DFT results

With PBE+D3(BJ), we obtain for a 2D form of 2H-SnS₂ (N = 4 layers) a ⟨d_NN⟩ of 2.583 Å, a height difference Δz between the highest and lowest atoms of 20.44 Å and a mean interlayer d-spacing of 5.826 Å.
With PBEsol, we obtain for a WC-type TaC(112̄0) slab (slab thickness = 9.1 Å) a ⟨d_NN⟩ of 2.161 Å, a vertical distance between the film's topmost and bottommost nuclei of 7.333 Å and a smallest interatomic separation of 2.035 Å.
With PBE, we obtain for a LaZnSbO(100) slab (P4/nmm, no. 129) (slab thickness = 6.4 Å) a ⟨d_NN⟩ of 2.476 Å, a vertical distance between the film's topmost and bottommost nuclei of 4.858 Å and a smallest interatomic separation of 2.253 Å.
Calculations on a TaPO₅(100) slab (P4/nmm, no. 129) (slab thickness = 12.9 Å) with PBEsol yield a ⟨d_NN⟩ of 1.632 Å, a vertical distance between the film's topmost and bottommost nuclei of 12.55 Å and a smallest interatomic separation of 1.469 Å.
Calculations on a 2D form of SnSSe (P3m1, no. 156) (N = 4 layers) with PBE+D3(BJ) yield a ⟨d_NN⟩ of 2.638 Å, a height difference Δz between the highest and lowest atoms of 20.86 Å and a mean interlayer d-spacing of 5.929 Å.
With LDA, we obtain for a Na₂ClBr(112̄0) slab (R3̄m, no. 166) (slab thickness = 15.9 Å) a ⟨d_NN⟩ of 2.739 Å, a vertical distance between the film's topmost and bottommost nuclei of 14.18 Å and a smallest interatomic separation of 2.665 Å.
With PBE, we obtain for the (100) surface of bct Sn (I4/mmm) (10.9 Å film) a ⟨d_NN⟩ of 3.247 Å, a vertical distance between the film's topmost and bottommost nuclei of 8.494 Å and a smallest interatomic separation of 3.197 Å.
With rev-vdW-DF2, we obtain for a 2D form of ZnCl₂ (R3̄m, no. 166) (layer count 1) a ⟨d_NN⟩ of 2.473 Å, a height difference Δz between the highest and lowest atoms of 2.759 Å and a unit cell dimension a of 3.554 Å.
With PBE, we obtain for a Si₂CGe(112̄0) slab (P3m1, no. 156) (slab thickness = 3.5 Å) a ⟨d_NN⟩ of 1.931 Å, a vertical distance between the film's topmost and bottommost nuclei of 2.691 Å and a smallest interatomic separation of 1.789 Å.
With PBE, we obtain for a Ni₂B(101) slab (I4/mcm, no. 140) (slab thickness = 8.1 Å) a ⟨d_NN⟩ of 2.045 Å, a vertical distance between the film's topmost and bottommost nuclei of 6.833 Å and a smallest interatomic separation of 1.986 Å.
With PBEsol, we obtain for a sheet of BiSb3Te3Se3 a ⟨d_NN⟩ of 2.869 Å, a height difference Δz between the highest and lowest atoms of 7.555 Å, a unit cell dimension a of 4.143 Å, a lattice parameter b of 7.144 Å, a mean Te–neighbor distance (3 nearest neighbors) of 3.022 Å and a mean Se–neighbor distance (3 nearest neighbors) of 2.881 Å.
With LDA, we obtain for an Au(111) slab (Fm3̄m, no. 225) (slab thickness = 9.3 Å) a ⟨d_NN⟩ of 2.860 Å, a vertical distance between the film's topmost and bottommost nuclei of 7.041 Å and a smallest interatomic separation of 2.854 Å.
With PBEsol, we obtain for an AgCu₂Sn(001) slab (Cmcm, no. 63) (slab thickness = 6.6 Å) a ⟨d_NN⟩ of 2.681 Å, a vertical distance between the film's topmost and bottommost nuclei of 4.732 Å and a smallest interatomic separation of 2.604 Å.
With PBEsol, we obtain for a RuRhCoAl₃(010) slab (Amm2, no. 38) (slab thickness = 8.3 Å) a ⟨d_NN⟩ of 2.496 Å, a vertical distance between the film's topmost and bottommost nuclei of 6.338 Å and a smallest interatomic separation of 2.461 Å.
With PBEsol, we obtain for the (100) surface of LaNiBP (P4/nmm) (10.1 Å film) a ⟨d_NN⟩ of 2.149 Å, a vertical distance between the film's topmost and bottommost nuclei of 8.659 Å and a smallest interatomic separation of 1.878 Å.
Calculations on a (0001) thin film of Ti (thickness ≈ 12 Å, Nb substituted for the outermost Ti) with PBEsol yield a ⟨d_NN⟩ of 2.620 Å, a height difference Δz between the highest and lowest atoms of 10.81 Å and a nearest-neighbour distance from a substitution site to the rest of the slab of 2.604 Å.